DFT results

We ran PET-MAD-S 1.6 (machine-learned potential) on Ni4Ti2ZrHfGe4 (space group Pm) (+3.38% shear, axes [010] and [001]) and found that its lowest ω_opt(Γ) (< 0 if imaginary) is 108.3 cm⁻¹.

When NaKCsAs (space group P-3m1) is calculated with PBEsol, the effective mass of electrons is 0.12 m_e.

When Cu2IrHf (space group P4/mmm) is calculated with r2SCAN, the (ρλ)_ab is 7.754 10⁻¹⁶ Ω m² and the (ρλ)_c is 22.17 10⁻¹⁶ Ω m².

When Pd2Mo (space group Immm) is calculated with HISS, the theoretical E_gap is 0.00 eV.

When scandium dioxide (space group C2/m) (uniaxial strain ∥ [100]: +1.5%) is calculated with PBEsol, the lowest ω_opt(Γ) (< 0 if imaginary) is 196.4 cm⁻¹.

When BiAuKRb (space group Ama2) is calculated with PBEsol, the cell volume per atom is 36.3 Å^3/atom.

We ran HSE06 on Au2BaSb2 (space group P21/m) and found that its ΔE_f is -0.67 eV atom⁻¹.

When CuNiMg2 (space group P4/mmm) is calculated with r2SCAN, the (ρλ)_ab is 8.076 10⁻¹⁶ Ω m² and the (ρλ)_c is 8.867 10⁻¹⁶ Ω m².

We ran B3LYP on Si3Ge2Sn (space group I-4m2) (uniaxial strain ∥ [001]: +2.4%, transverse dimensions constant) and found that its theoretical E_gap is 1.36 eV.

We ran PET-OMat-S+D3(BJ) (machine-learned potential) on Al2InScN4 (space group P-4m2) (at p = 10 GPa) and found that its cell volume per atom is 11.9 Å^3/atom.

When V2Mn (space group I4/mmm) (-0.5% biaxial strain in the (110) plane) is calculated with r2SCAN+rVV10, the cell volume per atom is 12.0 Å^3/atom.

We ran PBEsol on CaGe (space group Cmcm) and found that its cell volume per atom is 24.0 Å^3/atom.